DFT results

Pt2 Sn3 Sr3 (C2/m) by r2SCAN meta-GGA → unscreened intraband plasma energy 3.33 eV, lowest of the three principal unscreened plasma energies 2.68 eV, ħω of the lowest plasmon 11.53 eV, localized surface plasmon resonance quality factor −ε_1/ε_2 at 633 nm 0.24, solar absorptivity of the opaque material 43 %, light transmittance τ_v of a 10 nm layer 37 %
N4 Nb1 Sc2 Ti1 (P2/m) by r2SCAN meta-GGA → unscreened intraband plasma energy 5.67 eV, lowest of the three principal unscreened plasma energies 4.86 eV, ħω of the lowest plasmon 13.90 eV, localized surface plasmon resonance quality factor −ε_1/ε_2 at 633 nm 1.3, solar absorptivity of the opaque material 36 %, light transmittance τ_v of a 10 nm layer 63 %
MgHfZnIn (Pmmm) by r2SCAN meta-GGA → unscreened intraband plasma energy 4.75 eV, lowest of the three principal unscreened plasma energies 4.58 eV, ħω of the lowest plasmon 13.28 eV, solar absorptivity of the opaque material 45 %, light transmittance τ_v of a 10 nm layer 23 %, energy width ΔE of the hyperbolic window 0.00 eV
Hf1 Nb1 O1 Sc2 (P4/mmm) by r2SCAN meta-GGA → unscreened intraband plasma energy 3.91 eV, lowest of the three principal unscreened plasma energies 3.46 eV, ħω of the lowest plasmon 9.03 eV, localized surface plasmon resonance quality factor −ε_1/ε_2 at 633 nm 0.09, solar absorptivity of the opaque material 41 %, light transmittance τ_v of a 10 nm layer 24 %
Ga1 Pd3 (Cmcm) by r2SCAN meta-GGA → unscreened intraband plasma energy 5.67 eV, lowest of the three principal unscreened plasma energies 5.15 eV, ħω of the lowest plasmon 20.39 eV, localized surface plasmon resonance quality factor −ε_1/ε_2 at 633 nm 0.43, solar absorptivity of the opaque material 35 %, light transmittance τ_v of a 10 nm layer 27 %
Ba2 Bi3 (P4/mbm) by r2SCAN+rVV10 → unscreened intraband plasma energy 3.23 eV, lowest of the three principal unscreened plasma energies 2.63 eV, ħω of the lowest plasmon 10.23 eV, localized surface plasmon resonance quality factor −ε_1/ε_2 at 633 nm 0.06, solar absorptivity of the opaque material 51 %, light transmittance τ_v of a 10 nm layer 38 %
Mg1 Ni2 Sc2 (Immm) by r2SCAN meta-GGA → unscreened intraband plasma energy 4.17 eV, lowest of the three principal unscreened plasma energies 3.12 eV, ħω of the lowest plasmon 12.88 eV, localized surface plasmon resonance quality factor −ε_1/ε_2 at 633 nm 0.15, solar absorptivity of the opaque material 41 %, light transmittance τ_v of a 10 nm layer 28 %
Ba3Sn11 (Immm) by r2SCAN meta-GGA → unscreened intraband plasma energy 3.92 eV, lowest of the three principal unscreened plasma energies 2.84 eV, ħω of the lowest plasmon 11.54 eV, localized surface plasmon resonance quality factor −ε_1/ε_2 at 633 nm 0.32, solar absorptivity of the opaque material 32 %, light transmittance τ_v of a 10 nm layer 17 %
Al3 Rh1 Ru2 (P4/mmm) by r2SCAN meta-GGA → unscreened intraband plasma energy 6.45 eV, lowest of the three principal unscreened plasma energies 5.87 eV, ħω of the lowest plasmon 20.89 eV, localized surface plasmon resonance quality factor −ε_1/ε_2 at 633 nm 0.16, solar absorptivity of the opaque material 39 %, light transmittance τ_v of a 10 nm layer 45 %
LaYNi4 (F-43m) by r2SCAN meta-GGA → unscreened intraband plasma energy 2.90 eV, ħω of the lowest plasmon 12.89 eV, solar absorptivity of the opaque material 38 %, light transmittance τ_v of a 10 nm layer 17 %, avg. Im ε_inter for λ from 800 to 2500 nm 55
Heusler HoCu2In by r2SCAN meta-GGA → unscreened intraband plasma energy 5.09 eV, ħω of the lowest plasmon 13.49 eV, solar absorptivity of the opaque material 44 %, light transmittance τ_v of a 10 nm layer 26 %, avg. Im ε_inter for λ from 800 to 2500 nm 21
Au5 Zn3 (P4/mmm) by r2SCAN meta-GGA → unscreened intraband plasma energy 7.98 eV, lowest of the three principal unscreened plasma energies 6.93 eV, localized surface plasmon resonance quality factor −ε_1/ε_2 at 633 nm 2.5, solar absorptivity of the opaque material 18 %, light transmittance τ_v of a 10 nm layer 40 %, energy width ΔE of the hyperbolic window 0.00 eV
Mo4 V1 W3 (Pmmm) by r2SCAN meta-GGA → unscreened intraband plasma energy 7.34 eV, lowest of the three principal unscreened plasma energies 7.27 eV, ħω of the lowest plasmon 15.69 eV, localized surface plasmon resonance quality factor −ε_1/ε_2 at 633 nm 0.03, solar absorptivity of the opaque material 36 %, light transmittance τ_v of a 10 nm layer 17 %
N1 O2 Sc3 (Immm) by r2SCAN meta-GGA → unscreened intraband plasma energy 6.07 eV, lowest of the three principal unscreened plasma energies 5.24 eV, ħω of the lowest plasmon 3.08 eV, optical transparency window width ΔE above the plasmon 1.20 eV, localized surface plasmon resonance quality factor −ε_1/ε_2 at 633 nm 4.2, solar absorptivity of the opaque material 20 %
Al3 In2 Rh1 Sc3 (P-62m) by r2SCAN meta-GGA → unscreened intraband plasma energy 3.23 eV, lowest of the three principal unscreened plasma energies 3.15 eV, ħω of the lowest plasmon 14.05 eV, solar absorptivity of the opaque material 47 %, light transmittance τ_v of a 10 nm layer 27 %, energy width ΔE of the hyperbolic window 0.00 eV
Al4 Cu1 Ga3 La2 (P-4m2) by r2SCAN meta-GGA → unscreened intraband plasma energy 2.88 eV, lowest of the three principal unscreened plasma energies 2.01 eV, ħω of the lowest plasmon 13.68 eV, localized surface plasmon resonance quality factor −ε_1/ε_2 at 633 nm 0.07, solar absorptivity of the opaque material 39 %, light transmittance τ_v of a 10 nm layer 18 %
Ag2 Ga3 Zn1 (C2/m) by r2SCAN meta-GGA → unscreened intraband plasma energy 7.89 eV, lowest of the three principal unscreened plasma energies 6.62 eV, ħω of the lowest plasmon 12.05 eV, localized surface plasmon resonance quality factor −ε_1/ε_2 at 633 nm 1.4, solar absorptivity of the opaque material 16 %, light transmittance τ_v of a 10 nm layer 17 %
Be2 Ir1 (Cmcm) by r2SCAN meta-GGA → unscreened intraband plasma energy 5.89 eV, lowest of the three principal unscreened plasma energies 4.57 eV, ħω of the lowest plasmon 23.18 eV, solar absorptivity of the opaque material 46 %, light transmittance τ_v of a 10 nm layer 28 %, energy width ΔE of the hyperbolic window 0.29 eV
P1 Pd8 Sn2 (C2/m) by r2SCAN meta-GGA → unscreened intraband plasma energy 4.41 eV, lowest of the three principal unscreened plasma energies 3.22 eV, localized surface plasmon resonance quality factor −ε_1/ε_2 at 633 nm 0.26, solar absorptivity of the opaque material 39 %, light transmittance τ_v of a 10 nm layer 27 %, energy width ΔE of the hyperbolic window 0.00 eV
Hf3ZrAl2 (Fmm2) by r2SCAN meta-GGA → unscreened intraband plasma energy 3.65 eV, lowest of the three principal unscreened plasma energies 3.04 eV, ħω of the lowest plasmon 16.62 eV, solar absorptivity of the opaque material 45 %, light transmittance τ_v of a 10 nm layer 24 %, energy width ΔE of the hyperbolic window 0.00 eV
Al1 Fe1 Ga1 Ni1 (Pmmm) by r2SCAN meta-GGA → unscreened intraband plasma energy 2.28 eV, lowest of the three principal unscreened plasma energies 1.88 eV, ħω of the lowest plasmon 18.62 eV, localized surface plasmon resonance quality factor −ε_1/ε_2 at 633 nm 0.26, solar absorptivity of the opaque material 42 %, light transmittance τ_v of a 10 nm layer 29 %
Ca1 Ni4 Sn2 Y1 (P-6m2) by r2SCAN meta-GGA → unscreened intraband plasma energy 5.18 eV, lowest of the three principal unscreened plasma energies 3.95 eV, ħω of the lowest plasmon 13.27 eV, localized surface plasmon resonance quality factor −ε_1/ε_2 at 633 nm 0.26, solar absorptivity of the opaque material 42 %, light transmittance τ_v of a 10 nm layer 39 %
P1 Pt2 Sr1 (P6222) by r2SCAN meta-GGA → unscreened intraband plasma energy 2.59 eV, lowest of the three principal unscreened plasma energies 2.47 eV, ħω of the lowest plasmon 12.13 eV, solar absorptivity of the opaque material 51 %, light transmittance τ_v of a 10 nm layer 29 %, energy width ΔE of the hyperbolic window 0.00 eV
Nb4InSnC2 (P-6m2) by r2SCAN meta-GGA → unscreened intraband plasma energy 4.56 eV, lowest of the three principal unscreened plasma energies 2.23 eV, ħω of the lowest plasmon 17.62 eV, solar absorptivity of the opaque material 44 %, light transmittance τ_v of a 10 nm layer 26 %, energy width ΔE of the hyperbolic window 0.00 eV
Ag1 Lu2 Os1 (Fm-3m) by r2SCAN meta-GGA → unscreened intraband plasma energy 5.30 eV, ħω of the lowest plasmon 11.21 eV, localized surface plasmon resonance quality factor −ε_1/ε_2 at 633 nm 0.32, solar absorptivity of the opaque material 43 %, light transmittance τ_v of a 10 nm layer 34 %, avg. Im ε_inter for λ from 800 to 2500 nm 22
Ir4 Mo1 Rh1 (Cmmm) by r2SCAN meta-GGA → unscreened intraband plasma energy 6.08 eV, lowest of the three principal unscreened plasma energies 4.86 eV, localized surface plasmon resonance quality factor −ε_1/ε_2 at 633 nm 0.35, solar absorptivity of the opaque material 26 %, light transmittance τ_v of a 10 nm layer 8 %, energy width ΔE of the hyperbolic window 0.00 eV
Pd4 Sn3 (I4/mmm) by r2SCAN meta-GGA → unscreened intraband plasma energy 5.74 eV, lowest of the three principal unscreened plasma energies 3.54 eV, ħω of the lowest plasmon 10.70 eV, localized surface plasmon resonance quality factor −ε_1/ε_2 at 633 nm 0.81, solar absorptivity of the opaque material 32 %, light transmittance τ_v of a 10 nm layer 31 %
Ca1 Cu1 Sr3 (Pm-3m) by r2SCAN meta-GGA → unscreened intraband plasma energy 3.42 eV, ħω of the lowest plasmon 4.56 eV, optical transparency window width ΔE above the plasmon 0.00 eV, localized surface plasmon resonance quality factor −ε_1/ε_2 at 633 nm 1.7, solar absorptivity of the opaque material 33 %, light transmittance τ_v of a 10 nm layer 61 %
Co5 In1 (Cmmm) by r2SCAN meta-GGA → unscreened intraband plasma energy 6.56 eV, lowest of the three principal unscreened plasma energies 5.94 eV, ħω of the lowest plasmon 14.33 eV, localized surface plasmon resonance quality factor −ε_1/ε_2 at 633 nm 0.69, solar absorptivity of the opaque material 31 %, light transmittance τ_v of a 10 nm layer 31 %
Ag1 Ga3 Zn1 (Cmcm) by r2SCAN meta-GGA → unscreened intraband plasma energy 6.07 eV, lowest of the three principal unscreened plasma energies 5.09 eV, ħω of the lowest plasmon 12.87 eV, localized surface plasmon resonance quality factor −ε_1/ε_2 at 633 nm 0.71, solar absorptivity of the opaque material 23 %, light transmittance τ_v of a 10 nm layer 10 %
Ba2MnReO6 (Fm-3m) by r2SCAN+U → unscreened intraband plasma energy 1.76 eV, ħω of the lowest plasmon 0.95 eV, optical transparency window width ΔE above the plasmon 2.27 eV, solar absorptivity of the opaque material 80 %, light transmittance τ_v of a 10 nm layer 92 %, avg. Im ε_inter for λ from 800 to 2500 nm 0.21
MgAg6Ge (P4/mmm) by r2SCAN meta-GGA → unscreened intraband plasma energy 6.81 eV, lowest of the three principal unscreened plasma energies 6.60 eV, localized surface plasmon resonance quality factor −ε_1/ε_2 at 633 nm 1.9, solar absorptivity of the opaque material 22 %, light transmittance τ_v of a 10 nm layer 37 %, energy width ΔE of the hyperbolic window 0.00 eV